Calculated properties

crystal	symmetry	functional	result
FeIr2Pt	I-4m2	r2SCAN meta-GGA	interband ε2 (3 eV) 22; interband ε2 (5 eV) 7.2
BaSrNi4Ge2	P-6m2	r2SCAN meta-GGA	interband ε2 (3 eV) 6.6; interband ε2 (5 eV) 5.0
BaPtGe2	Cmcm	r2SCAN meta-GGA	interband ε2 (0.5 eV) 41; interband ε2 (0.75 eV) 28; interband ε2 (1 eV) 20; interband ε2 (1.25 eV) 14; interband ε2 (1.5 eV) 13; interband ε2 (2 eV) 12
Ti2Al	P6_3/mmc	r2SCAN meta-GGA	interband ε2 (3 eV) 17; interband ε2 (5 eV) 4.9
Sr2In	Pnma	r2SCAN meta-GGA	interband ε2 (3 eV) 5.3; interband ε2 (5 eV) 3.4
antiferrodistortive europium titanium oxide	-	r2SCAN meta-GGA	interband ε2 (3 eV) 0.29; interband ε2 (5 eV) 7.3
Sr6Rh2Au	P-31m	r2SCAN meta-GGA	interband ε2 (0.5 eV) 32; interband ε2 (0.75 eV) 28; interband ε2 (1 eV) 29; interband ε2 (1.25 eV) 20; interband ε2 (1.5 eV) 16; interband ε2 (2 eV) 9.9
Mg6CuAg5	Cmmm	r2SCAN meta-GGA	interband ε2 (3 eV) 3.8; interband ε2 (5 eV) 2.4